First-principles data

clean (10-10) surface of GaN, surface Ga atom (bonded to 3 N, and to Ru of the adsorbate; 0.3 Å above the adsorbate-free surface's top heavy atom) beside intact adsorbed RuCp2, surface coverage 1.01 nm⁻²
functional: PBEsol ΔSCF on r²SCAN+rVV10 geometries
remark: its lab check passed, but had no case like this; partly dissociated, with a bond stretched by over 18%
core-level Ga 2p3/2 binding-energy shift (relative to the substrate's own line): -0.24 eV